First-principles data

At the PBEsol on HSE06 geometries level, Re_Ti in tetragonal strontium titanium oxide [I4/mcm] (charge state +1, total spin 1, approximate point group C1) (remark: some of the distortion may be the host's own) shows a spin population summed over all O atoms of 0.55 electrons, a spin population summed over all Re atoms of 0.99 electrons, a spin population summed over all Sr atoms of 0.03 electrons and a spin population summed over all Ti atoms of 0.43 electrons. According to DD-PBE0 on HSE06 geometries, O_i–Ti_Zr in monoclinic zirconium oxide (charge state +1, total spin 1/2, approximate point group C1) has a spin population summed over all O atoms of 1.03 electrons, a spin population summed over all Ti atoms of -0.01 electrons and a spin population summed over all Zr atoms of -0.02 electrons. According to r2SCAN on HSE06 geometries, Tc on Ti's site in rutile TiO2 [P42/mnm] (charge +2, spin 1/2, about C2 symmetry) has a spin population summed over all O atoms of 0.15 electrons, a spin population summed over all Tc atoms of 0.77 electrons and a spin population summed over all Ti atoms of 0.08 electrons. According to PBEsol on HSE06 geometries, Y_Sn in rutile stannic oxide (charge state 0, total spin 1/2, point group approx. Cs) has a spin population summed over all O atoms of 1.03 electrons, a spin population summed over all Sn atoms of -0.03 electrons and a spin population summed over all Y atoms of -0.01 electrons.